{"compound": "stepped Si(001)-(2×1) with nonrebonded SB steps, H-terminated except at the reaction site", "system": "reaction SiH2Cl* + H* → SiH2* + HCl(g) (elimination from an adsorbed fragment; the group's Cl leaves with the other site's H) at two neighbouring atoms of a step's edge (Si-SiH2Cl and Si-H), cell cross-section 4.73 nm² parallel to the surface", "method": "RPBE//r2SCAN+rVV10", "remark": "not checked against measurements; a lower path may exist; the path's product lies well above the lowest", "reverse barrier (from the adsorbed products) [eV]": 0.12, "overall barrier (largest rise from any state to a later one, desorption included) [eV]": 2.68}
{"compound": "(0001) surface of ruthenium carrying 6.0 Cl per nm² on the terrace", "system": "etch step *RuO + *Cl → RuOCl(g) (the Ru is an adatom, and takes Cl from the terrace), simulation cell with a 1.01 nm² cross-section parallel to the surface", "method": "RPBE//r2SCAN+rVV10", "remark": "not checked against measurements; other bonds change too; the product is barely a minimum", "reverse barrier (from the adsorbed products) [eV]": 0.01}
{"compound": "SiO2 on strained Si0.75Ge0.25(110), lattice-matched in-plane to Si", "system": "Si dangling bond (backed by three Si, a centre of the Pb family) near the interface, 0.9 Å into the Si0.75Ge0.25 from interface 1, total charge 0, reaction: Si• + H2O → Si-OH + H", "method": "RPBE", "remark": "one path at one site in one model; the bonds that change differ from those named; the released atom ends up bonded, not free; not checked against measurements", "reverse barrier [eV]": 0.58}
{"compound": "amorphous Si3N4 substrate covered with NH2 at 4.3 per nm² and NH at 4.3 per nm²", "system": "etch step (*N)2SiF2 + H2O(g) → (*N)SiF2(OH) + *NH (H2O breaking the Si-N back bond; once the site has reacted with 1 HF; the site also has a dative bond to *NH), at the Si that starts bonded to F at 1.64, F at 1.68, N at 1.86, N at 1.96 and N at 1.97 Å, whose 1.96 Å bond breaks, 1.16 nm² cell", "method": "HSE06-D3(BJ)//r2SCAN+rVV10", "remark": "r2SCAN+rVV10 missed its lab check on barriers; a barrierless path may exist; a higher saddle may lie on the way; its edge-sharing tetrahedra may be unusually reactive; one patch of a glass that a learned potential made; one site of one small amorphous model; other bonds change too; the saddle covers only a later part of the step; the saddle covers only part of the step; the surface is metastable, as it has a lower form", "reverse barrier [eV]": 2.03}
{"compound": "α-quartz SiO2(0001) with a geminal silanol density of 9.7 × 10^14 OH/cm²", "system": "etch step (*O)2SiF2 + HF(g) + HF(g) → (*O)SiF3 + *OH + HF(g) (HF breaking the Si-O back bond, with a second HF as the proton's relay), simulation cell with a 1.44 nm² cross-section parallel to the surface", "method": "HSE06-D3(BJ)//r2SCAN+rVV10", "remark": "r2SCAN+rVV10 missed its lab check on barriers; a higher saddle may lie on the way; the saddle covers only a later part of the step; the saddle covers only part of the step", "reverse barrier (from the adsorbed products) [eV]": 0.66}
{"compound": "Si dangling-bond defect of the N_2O≡Si type near the interface of Si4O5N2 on Si(001)", "system": "1.9 Å into the amorphous Si4O5N2 from interface 1, total charge 0, reaction: Si• + NH3 → Si-NH2 + H", "method": "r2SCAN+rVV10", "remark": "one path at one site in one model; the bonds that change differ from those named; the released atom ends up bonded, not free; not checked against measurements", "reverse barrier [eV]": 1.15}
{"compound": "an O vacancy near the interface of amorphous Al2O3 on amorphous InGa3Zn2O8", "system": "0.7 Å into the amorphous Al2O3 from interface 1, total charge 0, reaction: the O vacancy + H2 → 2 H on its cations", "method": "r2SCAN+rVV10", "remark": "one path at one site in one model; not checked against measurements", "reverse barrier [eV]": 2.10}
{"compound": "O vacancy near the interface of La-doped HfO2/SiO2 on Si(001)", "system": "4.8 Å into the amorphous HfO2 from interface 2, the first interface of SiO2 with HfO2, total charge +1, reaction: H in the O vacancy → the vacancy + H on a nearby anion", "method": "hybrid DFT (HSE06)", "remark": "one path at one site in one model; the products have a lower arrangement; not checked against measurements", "reverse barrier [eV]": 0.65, "reaction energy (final less initial state) [eV]": 2.15}
{"compound": "near-interface N dangling bond back-bonded to two Ga and one Al for Si3N4 on polar Al0.25Ga0.75N faces", "system": "1.0 Å into the Al0.25Ga0.75N from interface 2, the N face, (000-1), of Al0.25Ga0.75N against Si3N4, total charge 0, reaction: N-H + H′2 → N-H′ + HH′", "method": "HISS", "remark": "one path at one site in one model; an end point may not be fully relaxed; more than one step, with one saddle converged; the path dips below its end; not checked against measurements", "reverse barrier [eV]": 1.68}
{"compound": "Cl-terminated Si0.5Ge0.5(100)-(2×1) surface with one Cl per dimer atom", "system": "etch step (*Si)2GeCl2 + Cl(g) → (*Si)GeCl3 + *Si• (Cl• breaking the Ge-Si back bond, from the Ge side; once the site has reacted with 1 Cl2), reactant-state bonds at one Ge centre: r(Ge–Cl) = 2.14/2.24 Å, r(Ge–Si) = 2.37/2.46 Å, cell area = 1.22 nm²", "method": "r2SCAN+rVV10", "remark": "this method missed its lab check on barriers; includes the strain of a crowded layer; its electronic state is in doubt; one random arrangement of the alloy; semilocal DFT tends to lower or remove radicals' barriers; the etchant has already bound at the start; the path was followed in a higher electronic state; the saddle covers only part of the step; the saddle may be that of another motion", "reverse barrier [eV]": 0.86}
{"compound": "near-interface Si dangling-bond defect backed by one N and two C at nitrided SiO2 on 4H-SiC(11-20)", "system": "0.6 Å into the 4H-SiC from interface 1, total charge 0, reaction: Si• + H2O → Si-OH + H", "method": "r2SCAN+rVV10", "remark": "one path at one site in one model; an end point may not be fully relaxed; more than one step, with one saddle converged; the path dips below its end; not checked against measurements", "reverse barrier [eV]": 0.86}
{"compound": "Mo(110) with 3.6 F per nm² on its terrace", "system": "etch step *MoF4 + *F → MoF5(g) (the Mo is an adatom, and takes F from the terrace), 1.12 nm² cell", "method": "rev-vdW-DF2//r2SCAN+rVV10", "remark": "not checked against measurements; a higher saddle may lie on the way", "reverse barrier (from the adsorbed products) [eV]": 0.15}
{"compound": "bare (-111) surface of monoclinic HfO2", "system": "ligand transfer O* + BF3 → O-BF2* + F*, which hands F to a top Hf atom (originally bonded to 6 O), simulation cell with a 1.31 nm² cross-section parallel to the surface", "method": "rev-vdW-DF2//r2SCAN+rVV10", "remark": "not checked against measurements; a higher saddle may lie on the way; the saddle covers only a later part of the step; the saddle covers only part of the step", "reverse barrier [eV]": 0.03}
{"compound": "O vacancy near the amorphous SiO2/amorphous InGaZnO4 interface", "system": "2.2 Å into the amorphous InGaZnO4 from interface 2, total charge 0, reaction: the O vacancy + H2 → 2 H on its cations", "method": "DFT (r2SCAN)", "remark": "one path at one site in one model; an end point may not be fully relaxed; the products have a lower arrangement; not checked against measurements", "reverse barrier [eV]": 1.18, "reaction energy (final less initial state) [eV]": -0.32}
{"compound": "V_O near the interface of orthorhombic Hf0.5Zr0.5O2 with its (100) face on amorphous Al2O3", "system": "0.0 Å into the amorphous Al2O3 from interface 1, total charge 0, reaction: among the atoms of the O vacancy + H2, a step that breaks Al-H and Al-H and forms Zr-H and Hf-H", "method": "DFT (r2SCAN)", "remark": "one path at one site in one model; a more direct path may be much lower; a higher saddle may be missing; more than one step, with one saddle converged; the products have a lower arrangement; not checked against measurements", "reverse barrier [eV]": 0.94}
{"compound": "N dangling bond bonded to two Si, close to the interface of Si3N4 on polar GaN faces", "system": "2.4 Å into the amorphous Si3N4 from interface 2, the N face, (000-1), of GaN against Si3N4, total charge 0, reaction: N-H + H′2 → N-H′ + HH′", "method": "RPBE", "remark": "one path at one site in one model; an end point may not be fully relaxed; more than one step, with one saddle converged; not checked against measurements", "reverse barrier [eV]": 1.10}
{"compound": "regular Zr-O bond near the a-ZrO2/a-SiO2 interface", "system": "2.1 Å into the amorphous ZrO2 from interface 1, total charge 0, reaction: Zr-O + H2O → Zr-OH + H-O", "method": "RPBE", "remark": "one path at one site in one model; the bonds that change differ from those named; an end point may not be fully relaxed; may include a change elsewhere in the stack; more than one step, with one saddle converged; the path dips below its end; not checked against measurements", "reverse barrier [eV]": 0.48}
{"compound": "near-interface As dangling bond back-bonded to one Al, one Ga and one In in Al2O3/As-terminated In0.5Ga0.5As(001)", "system": "1.0 Å into the In0.5Ga0.5As from interface 2, the lower As-terminated (001) face of In0.5Ga0.5As against Al2O3, total charge +1, reaction: As-H → bare As + H in a nearby bond", "method": "hybrid DFT (HSE06)", "remark": "one path at one site in one model; the bonds that change differ from those named; an end point may not be fully relaxed; more than one step, with one saddle converged; the products have a lower arrangement; not checked against measurements", "reverse barrier [eV]": 0.68}
{"compound": "near-interface N dangling bond with three Ga back bonds for SiO2 on polar-oriented GaN", "system": "1.0 Å into the GaN from interface 2, the N face, (000-1), of GaN against SiO2, total charge 0, reaction: N• + H2 → N-H + H", "method": "r2SCAN+rVV10", "remark": "one path at one site in one model; the products have a lower arrangement; not checked against measurements", "reverse barrier [eV]": 0.92}
{"compound": "Si DB with Si_2O backbonding near the HfO2/Si(001) interface", "system": "0.4 Å into the Si from interface 1, the upper (001) face of Si against HfO2, total charge 0, reaction: Si-H → bare Si + H on a nearby anion", "method": "HISS", "remark": "one path at one site in one model; the products have a lower arrangement; the same calculation in HSE06 missed its lab check", "reverse barrier [eV]": 0.24, "reaction energy (final less initial state) [eV]": 1.73}